Simulation summary

ferroelectric Pca21-phase ZrO2 with uncompensated V_O (6.25% of O sites), supercell of Zr32O60, σij = 0 for all components / r2SCAN+rVV10 / volume per cation site 33.61 Å³ / mean polar displacement of the anions from their fluorite sites 0.328 Å
interstitial O atom in the vicinity of the a-Al2O3/a-InGa3Zn2O8 interface, 0.9 Å into the amorphous InGa3Zn2O8 from interface 2, bonded to 1 Al + 1 Ga + 1 O at charge +2, bonded to 1 Ga + 1 In + 1 Zn at charge -2 / HSE06 (remark: one site in one model; the defect moves or rebonds away from this site; its depth differs with its charge) / net spin moment (charge state -2) 0.00 μB / length of the O atom's shortest bond, to Ga (charge state -2) 1.805 Å / intrinsic atomic orbital (IAO) charge of the O atom (charge state -2) -0.92 e
amorphous indium gallium zinc oxide with an atomic ratio of In:Ga:Zn = 1:3:2, O atom (bonded to 1 Ga and 2 Zn at 1.80 to 2.02 Å), sample 1, generated by quenching, no defect introduced / LAK on r2SCAN geometries (remark: such values missed their lab check; a learned potential made the glass) / quadrupole coupling C_Q of ¹⁷O 4.17 MHz
N on O's site in amorphous In-Ga-Zn oxide (In:Ga:Zn = 3:1:1), at an O site originally bonded to Ga at 2.00 Å, In at 2.19 Å, In at 2.32 Å, In at 2.34 Å / HSE06 (remark: a learned potential made the glass; not checked against measurements, and a related check on crystals missed; one site in one model) / transition level above valence band (+1/-1) 1.61 eV
Ru (0001), bare, RuO4 adsorbed on a full inhibitor layer of butanethiol (bound by BuSH → C4H9S* + ½ H2; 5.7 per nm²), 1.57 nm² of surface per supercell / rev-vdW-DF2//r2SCAN+rVV10 (remark: not checked against measurements; it binds more strongly between the inhibitors; the adsorbed precursor is ionized, so this holds only at about one per cell) / molecular adsorption energy (negative if bound) -0.99 eV
reaction RhCl(PF3)⁺(g) → RhCl⁺(g) + PF3(g) / ωB97M-V//ωB97X-D3(BJ) (remark: not checked against measurements) / dissociation energy at 0 K 1.97 eV
the gas-phase oxidative addition MoCp2 + NH3 → MoH(NH2)Cp2 / ωB97X-D3(BJ) / activation entropy at 298 K and 1 bar (from separated reactants, triplet path) -140.0 J/(mol K) / zero-point contribution to the activation enthalpy (from separated reactants, triplet path) -2.4 kJ/mol
NiZr2As2 in P6_3/mmc, no. 194, at the r2SCAN equilibrium geometry / HSE06 + Boltzmann transport with a constant mean free path (remark: the same calculation in r2SCAN missed its lab check) / ordinary weak-field Hall coefficient at 295 K (negative if electron-like) (field along a) -28.5 ×10⁻¹⁰ m³/C / ordinary weak-field Hall coefficient at 295 K (negative if electron-like) (field along c) -26.7 ×10⁻¹⁰ m³/C / ordinary weak-field Hall coefficient at 295 K (negative if electron-like) (averaged over directions) -27.9 ×10⁻¹⁰ m³/C
fluorine incorporated in place of oxygen in an amorphous oxide of In, Ga and Zn in the atomic ratio 1:4:1, charge -1, as a fluoride ion, with two electrons trapped near it, with F bonded to In at 2.04 Å, Zn at 2.06 Å / r2SCAN (remark: a learned potential made the glass; the ion has left its site, so it's more like an interstitial near a neutral vacancy) / highest harmonic wavenumber of the defect's atoms, with the host held 498 cm-1 / Bader charge of that F -0.79 e
diamond cubic silicon, Ru at a substitutional site (RuSi), neutral, defect concentration 1 × 10²⁰ cm⁻³ / HSE06 (partly with r2SCAN force constants) + T-matrix and Boltzmann transport (remark: the same calculation in r2SCAN missed its lab check; from a small supercell, whose images affect the defect strongly) / reduction of the lattice thermal conductivity at 300 K 52 % / added thermal resistivity at 300 K 6.3 m K/kW
Cl_O in amorphous In-Ga oxide (In:Ga = 1:1), O site originally coordinated by Ga (1.83 Å) and two In (2.09 and 2.10 Å) / HISS (remark: a learned potential made the glass; not checked against measurements; one site in one model; the ion has left its site, so it's more like an interstitial near a neutral vacancy) / transition level below conduction band (+1/-1) -0.11 eV
NiAl (nickel monoaluminide) in Pm-3m, no. 221, Na dissolved, chemical-potential range limited by precipitation of the pure elements or by vacancies forming spontaneously, without other compounds as competing phases / PBEsol on r2SCAN geometries (remark: the same calculation in r2SCAN missed its lab check; this route is in doubt) / equilibrium activation energy of diffusion by Ni vacancies, from its most stable site (Ni-rich) 5.41 eV / equilibrium activation energy of diffusion by Al vacancies, from its most stable site (Ni-rich) 2.80 eV / equilibrium activation energy of diffusion by Ni vacancies, from its most stable site (Al-rich) 2.63 eV / equilibrium activation energy of diffusion by Al vacancies, from its most stable site (Al-rich) 4.48 eV